crystal & space group & case & experiment & theory & remark & result \\
\hline
Sc4C2Ge & R3m, no. 160 & - & - & r²SCAN+rVV10 & - & density of states within about 0.2 eV of the Fermi level 0.716 states/eV per atom \\
ZrTi2CrC4 & C2/m & +1% biaxial strain in the (001) plane, other dimensions held & - & DFT-PBEsol & - & density of states within about 0.2 eV of the Fermi level 0.431 states/eV per atom; spin polarisation near the Fermi level 43.70 %; largest spin moment on one atom 1.380 μB; energy relative to the unstrained cell 3.599 meV/atom; mean in-plane stress, positive in tension 5.802 GPa \\
platinum digermanide & I4/mmm, no. 139 & - & - & DFT-r2SCAN & - & density of states within about 0.2 eV of the Fermi level 0.482 states/eV per atom; mean Fermi velocity 7.199 10⁵ m/s; energy relative to the Pnnm structure 466.2 meV/atom \\
Ti3WIrCu5 & Amm2, no. 38 & - & - & r²SCAN+rVV10 & - & density of states within about 0.2 eV of the Fermi level 0.641 states/eV per atom \\
Ni2In3 & P-3m1, no. 164 & +0.5% biaxial strain in the (11-20) plane & - & DFT-PBEsol & - & density of states within about 0.2 eV of the Fermi level 0.330 states/eV per atom; mean in-plane stress, positive in tension 0.951 GPa \\
B1 silver(I) fluoride & - & - & - & AM05 & doubtful & density of states within about 0.2 eV of the Fermi level 0.189 states/eV per atom \\
α-zirconium & - & at 2 GPa & - & DFT-PBEsol & - & density of states within about 0.2 eV of the Fermi level 1.002 states/eV per atom; Drude plasma energy (mean over directions) 4.262 eV; Drude plasma energy (in the basal plane) 4.064 eV; Drude plasma energy (along c) 4.631 eV; resistivity times mean free path, ρλ (mean over directions) 12.04 10⁻¹⁶ Ω m²; resistivity times mean free path, ρλ (in the basal plane) 14.26 10⁻¹⁶ Ω m² \\
LuIn3 & Pm-3m & on the lattice of LaIn3 & - & PBE+SOC & doubtful & density of states within about 0.2 eV of the Fermi level 0.420 states/eV per atom; mean Fermi velocity 7.633 10⁵ m/s \\
PbNbO3 & Pm-3m & - & - & BLYP & - & density of states within about 0.2 eV of the Fermi level 0.406 states/eV per atom \\
Nb3Mo3AgAl & Pmm2, no. 25 & +2.4% uniaxial strain along [010] & - & rSCAN & - & density of states within about 0.2 eV of the Fermi level 1.016 states/eV per atom \\
Ag5CuSn2 & Pmm2 & - & - & DFT-PBEsol & - & density of states within about 0.2 eV of the Fermi level 0.295 states/eV per atom \\
L10 NiFe & - & +3% uniaxial strain along [001] & unstrained Fe0.5Ni0.5 (alloy, Fm-3m): ordered moment = 2.54 μB (single crystal, for Fe, 300 K, disordered, neutron scattering) & DFT-PBEsol & - & density of states within about 0.2 eV of the Fermi level 0.642 states/eV per atom; mean Fermi velocity 4.473 10⁵ m/s; spin polarisation near the Fermi level -30.50 %; largest spin moment on one atom 2.527 μB; energy relative to the unstrained cell 6.241 meV/atom; uniaxial stress, positive in tension 6.203 GPa \\
titanium phosphide & P6_3/mmc, no. 194 & - & - & rSCAN & - & density of states within about 0.2 eV of the Fermi level 0.358 states/eV per atom \\
C49-titanium disilicide & - & - & - & PW91 & - & density of states within about 0.2 eV of the Fermi level 0.261 states/eV per atom \\
La2MnAlO6 & C2/m & - & - & DFT (LDA) & - & density of states within about 0.2 eV of the Fermi level 0.171 states/eV per atom; spin polarisation near the Fermi level 100 %; largest spin moment on one atom 3.721 μB \\
Pt3In & Pm-3m & on the lattice of Pt3Ag & - & DFT (LDA) & doubtful & density of states within about 0.2 eV of the Fermi level 0.694 states/eV per atom \\
TiVGe2Si2 & F222 & -1.6% uniaxial strain along [100] & - & DFT (LDA) & - & density of states within about 0.2 eV of the Fermi level 0.368 states/eV per atom \\
TiNb2TaC4 & P2/m, no. 10 & +1.2% uniaxial strain along [010] & - & DFT-PBEsol & - & density of states within about 0.2 eV of the Fermi level 0.346 states/eV per atom; energy relative to the unstrained cell 2.416 meV/atom; uniaxial stress, positive in tension 5.910 GPa \\
PtNi3Si4 & Pm, no. 6 & - & - & RPBE & - & density of states within about 0.2 eV of the Fermi level 0.269 states/eV per atom \\
WMoGeSi3 & Amm2 & -2.25% uniaxial strain along [010], other dimensions held & - & DFT (LDA) & doubtful & density of states within about 0.2 eV of the Fermi level 0.118 states/eV per atom \\
VNbS4 & P-6m2, no. 187 & -1.2% biaxial strain in the (0001) plane & - & DFT (LDA) & - & density of states within about 0.2 eV of the Fermi level 0.884 states/eV per atom; spin polarisation near the Fermi level -9.53 %; largest spin moment on one atom 0.388 μB \\
CoNi2Cu & P-6m2, no. 187 & on the lattice of RuNi2Cu & - & WC & - & density of states within about 0.2 eV of the Fermi level 1.267 states/eV per atom; mean Fermi velocity 2.657 10⁵ m/s; spin polarisation near the Fermi level -70.68 %; largest spin moment on one atom 1.817 μB \\
V2O & C222, no. 21 & - & - & DFT-PBE & - & density of states within about 0.2 eV of the Fermi level 0.921 states/eV per atom; mean Fermi velocity 1.838 10⁵ m/s \\
ReSTe & R3m, no. 160 & - & - & PBE+D3(BJ) & - & density of states within about 0.2 eV of the Fermi level 0.750 states/eV per atom; mean Fermi velocity 3.196 10⁵ m/s \\